Simulation summary

Crystal  Space group  System  Theory  Remark  Result
Sr2CoAuP2  P-6m2, hexagonal  -  PBEsol  doubtful  DOS spin polarization near E_F -59.70 %; maximum atom-resolved spin moment 1.037 μB
Ru3Ir  Pmm2, orthorhombic  -  r2SCAN  -  electronic DOS in a window of about ±0.2 eV centered on the Fermi energy 0.779 states/eV per atom; average v_F 6.050 10⁵ m/s; direction-averaged ω_p 8.288 eV; direction-averaged resistivity scaling figure of merit (ρ_0λ) 4.999 10⁻¹⁶ Ω m²
Na4Li2PSb  Amm2, orthorhombic  -  HSE06  -  calculated bandgap energy 1.24 eV
Ba2SH2  P-3m1, trigonal  at 6 GPa  r2SCAN  -  frequency of the lowest Γ-point optical mode (negative values denote imaginary frequencies) 81.92 cm^-1; mean clamped-ion dielectric constant 4.179; n_∞ (orientational average) 2.044; refractive index difference n_e − n_o 0.009
In3Ga2AlP6  Pmm2, orthorhombic  -  B3PW91  -  calculated smallest direct gap 2.401 eV
TaVPt2Al2  P-4m2  -  PET-OMat-S (machine-learned potential)  -  cell volume per atom 17.9 Å^3/atom
Zr4AuInN2  P-6m2, hexagonal  -  r2SCAN  -  intrinsic resistivity at 300 K 40.8 uOhm cm
orthorhombic Bi2SiO5  Cmc21, orthorhombic  +3.6% shear strain between [001] and [010]  r2SCAN  -  calculated bandgap energy 3.30 eV